DFT results

When MgIrRhAl(110) surface in F-43m (10.7 Å thick film) is calculated with HSE12s (remark: doubtful: it includes the strain energy of another functional's geometry), the surface energy is 2.19 J/m².
When a neutral Ni-on-Ti antisite (next to 4 Co, 2 Ni and 5 Si) in Ti2CoNiSi2 in Pmc21 (24-atom cell, from the pure elements) is calculated with PET-OMat-S (machine-learned potential), the formation energy is 1.62 eV.